| formula | space group | functional | max. atomic moment [μ_B] | saturation magnetization [T] | magnitude of the spin polarization at the Fermi level [%] | energy advantage of parallel spin alignment over the best alternative arrangement [meV per magnetic atom] | experiment |
|---|---|---|---|---|---|---|---|
| MnCrO4 | P2/c | r²SCAN+U | 2.75 | 0.94 | 100 | 24 | Mn0.5Cr0.5O2 (alloy, orthorhombically distorted rutile, CaCl2 type, Pnnm): saturation moment per atom = 0.107 μB |